Computed values

Compound & Space group & Case & Method & Remark & Electron affinity [eV] & measured \\
\hline
CsCl-type caesium iodide(110) slab & Pm$\bar{3}$m & slab thickness = 6.6 Å & HSE06@PBE & - & 1.39 & CsI (Pm-3m): electron affinity 0.1 eV \\
InNbP$_2$Br$_2$ & Pm & two-dimensional crystal, 2-layer & HSE06@PBE & doubtful & 5.31 & - \\
alpha-caesium chloride(110) slab & - & slab thickness = 11.5 Å & WC & - & 0.84 & - \\
lutetium orthoniobate (LuNbO$_4$) & P2/c & (001) face, slab thickness = 7.8 Å & GGA-PBEsol & - & 3.80 & - \\
MoSTe & R3m & two-dimensional crystal, 2-layer & DFT-LDA & doubtful & 6.05 & - \\
LiInAsCl(11$\bar{2}$0) slab & R3m & slab thickness = 4.2 Å & revPBE & - & 2.94 & - \\
ordered In$_{0.5}$Al$_{0.5}$N(11$\bar{2}$0) slab & P3m1 & slab thickness = 5.0 Å & r2SCAN meta-GGA & - & 4.30 & - \\
rutile HfO2 & P42/mnm & (100) surface, 12.1 Å film & HSE06@PBE & - & 3.10 & HfO2 (phase not stated): electron affinity 2.5 eV \\
germanium(IV) selenide (GeSe$_2$) & I$\bar{4}$2d & (110) face, slab thickness = 10.7 Å & HSE06 hybrid DFT & - & 4.47 & - \\
PbSnO$_2$(11$\bar{2}$0) slab & R3m & slab thickness = 7.6 Å & GGA-PBEsol & - & 3.34 & - \\
Sn3SeTe2 & P-3m1 & (10-10) surface, 15.1 Å film & PW91 & - & 4.07 & - \\
YCrO3 & Pnma & (001) surface, 7.8 Å film & DFT-LDA & not the ground state & 3.97 & - \\